Compound, Symmetry, System, Method, Remark, γ_surf [J/m²], observed
TiVW2N2, Imm2, "(100) surface, 8.4 Å film", PET-OMAD-S (machine-learned potential), -, 1.88, -
hcp cobalt, "P63/mmc, hexagonal", "(10-10) surface, slab thickness = 10.8 Å", SevenNet-l3i5 (machine-learned potential), -, 2.12, "Co (β (HCP), P63/mmc): mean surface energy 2.1 J/m²"
Cs2PtH6, "Fm-3m, cubic", "(110) surface, slab thickness = 12.5 Å", PET-OMat-S (machine-learned potential), -, 0.15, -
CoNiAl2, "Pmma, orthorhombic", "(100) surface, slab thickness = 8.1 Å", GGA-PBE, doubtful: it includes the strain energy of another functional's geometry, 1.68, -
Pb2SSe, "P2/m, monoclinic", "(110) surface, slab thickness = 11.0 Å", DFT-LDA, doubtful: it includes the strain energy of another functional's geometry, 0.67, -
ThTl3, Pm-3m, "(111) surface, 5.5 Å film", r2SCAN+SOC, doubtful: it includes the strain energy of another functional's geometry, 0.79, -
rutile MoO2, P42/mnm, "(001) surface, 6.7 Å film", PET-OMAD-S (machine-learned potential), -, 1.61, -
Ga2AlAs2Sb, "I-4m2, tetragonal", "(100) surface, slab thickness = 4.2 Å", GGA-PBE, -, 0.45, -